compound, method, VBO (first layer − the second layer) [eV], theoretical band gap of the first layer [eV], theoretical band gap of the second layer [eV]
"Zn0.125Mg0.875S0.875Se0.125/Sn0.0625Ge0.9375 heterojunction, pseudomorphic on GaAs(110)", HSE06 + spin-orbit coupling, -3.095, 4.014, 0.483